DFT results

* MFM capacitor at V = 0 (film: Pca21 Hf0.5Zr0.5O2 (001), both electrodes: TiN (111) with Ti termination), 8 cation planes thick, ordered alloy, rock-salt TiN strained to fit the film, abrupt single-domain model, polarization counted from cubic fluorite, with La in place of all the outermost cations and 1/2 O removed for each outermost cation at its top interface: RPBE on r²SCAN+rVV10 geometries (remark: not checked against measurements; sensitive to spin) change in mean electron barrier of both interfaces on polarization reversal (Pup − P_down) -0.13 eV
* shorted metal-ferroelectric-metal structure of Pca2_1 HfO2(111) with Ru(0001) as top and bottom electrodes, 6 cation planes thick, hcp Ru strained to fit the film, abrupt single-domain model, polarization counted from cubic fluorite, with 1/2 O removed for each outermost cation at its top interface: LDA on r²SCAN+rVV10 geometries (remark: not checked against measurements) change in mean electron barrier of both interfaces on polarization reversal (Pup − P_down) -0.18 eV, energy difference between polarization states (up minus down) -0.10 J/m²
* parallel-plate capacitor of wurtzite-type Al0.67Sc0.33N(0001) with both Mo(110) plates grounded, 8 cation planes thick, ordered alloy with zigzag chains of the rarer cation, bcc Mo strained to fit the film, abrupt single-domain model, with Sc in place of all the outermost cations at its top interface: r²SCAN+rVV10 (remark: not checked against measurements; carriers spilled into the film in r2SCAN+rVV10, so barriers and fields reflect a pinned band edge, not the interface) change in mean electron barrier of both interfaces on polarization reversal (Pup − P_down) 1.08 eV, top-electrode bias that makes the up and down polarization states degenerate, to first order -0.01 V
* a shorted capacitor of polar (Pca21) ZrO2 (111) between Ru(0001) electrodes, 6 cation planes thick, hcp Ru strained to fit the film, abrupt single-domain model, polarization counted from cubic fluorite, with 1/2 H added for each outermost cation at its top interface: PBEsol on r²SCAN+rVV10 geometries (remark: not checked against measurements) change in mean electron barrier of both interfaces on polarization reversal (Pup − P_down) -0.09 eV, energy difference between polarization states (up minus down) -0.17 J/m²
* shorted metal-ferroelectric-metal structure of Pca2_1 ZrO2(001) with Mo(110) as top and bottom electrodes, 8 cation planes thick, bcc Mo strained to fit the film, abrupt single-domain model, polarization counted from cubic fluorite, with 1/2 O removed and 1/2 F added for each outermost cation at its top interface: r²SCAN+rVV10 (remark: not checked against measurements) change in mean electron barrier of both interfaces on polarization reversal (Pup − P_down) 0.14 eV, energy difference between polarization states (up minus down) -0.16 J/m², top-electrode bias that makes the up and down polarization states degenerate, to first order 0.14 V
* a shorted capacitor of polar (Pca21) Hf0.5Zr0.5O2 (001) between Si-ended CoSi2(001) electrodes, 8 cation planes thick, ordered alloy, fluorite-type CoSi2 strained to fit the film, abrupt single-domain model, polarization counted from cubic fluorite, with 1 O removed for each outermost cation at its top interface: r²SCAN+rVV10 (remark: not checked against measurements; the electrode is strained by up to 5.1%; electrons in the film probably pin an interface's barrier) change in mean electron barrier of both interfaces on polarization reversal (Pup − P_down) -0.70 eV
* shorted metal-ferroelectric-metal structure of Pca2_1 ZrO2(001) with W(110) as top and bottom electrodes, 8 cation planes thick, bcc W strained to fit the film, abrupt single-domain model, polarization counted from cubic fluorite, with 1/2 O added and 1/2 H added for each outermost cation at its top interface: RPBE on r²SCAN+rVV10 geometries (remark: not checked against measurements) change in mean electron barrier of both interfaces on polarization reversal (Pup − P_down) -0.19 eV, energy difference between polarization states (up minus down) 0.20 J/m²
* shorted metal-ferroelectric-metal structure of Pca2_1 Hf0.5Zr0.5O2(001) with Mo(110) as top and bottom electrodes, film of 8 cation layers, cation-ordered alloy, lattice-matched bcc Mo, sharp interfaces and one domain, cubic fluorite as the P = 0 reference, first metal plane of the top electrode made of Pt: LDA on r²SCAN+rVV10 geometries (remark: not checked against measurements; an electrode reconstructed) change in mean electron barrier of both interfaces on polarization reversal (Pup − P_down) 0.62 eV, energy difference between polarization states (up minus down) -1.29 J/m²
* wurtzite-phase Al0.67Sc0.33N (0001) layer between two grounded Ti-terminated TiN (111) contacts, 8 cation planes thick, ordered alloy with zigzag chains of the rarer cation, rock-salt TiN strained to fit the film, abrupt single-domain model, with Sc in place of all the outermost cations at its top interface: TASK on r²SCAN+rVV10 geometries (remark: not checked against measurements; the electrode is strained by up to 5.6%; carriers spilled into the film in r2SCAN+rVV10, so barriers and fields reflect a pinned band edge, not the interface) change in mean electron barrier of both interfaces on polarization reversal (Pup − P_down) 0.53 eV
* a shorted capacitor of tetragonal (P4mm) PbZr0.5Ti0.5O3 (001) between Ni-ended NiAl(001) electrodes, 16 cation planes thick, ending in (Zr,Ti)O2 below and PbO above, ordered alloy, CsCl-type NiAl strained to fit the film, abrupt single-domain model: PBEsol on r²SCAN+rVV10 geometries (remark: not checked against measurements; carriers spilled into the film in r2SCAN+rVV10, so barriers and fields reflect a pinned band edge, not the interface) change in mean electron barrier of both interfaces on polarization reversal (Pup − P_down) 0.25 eV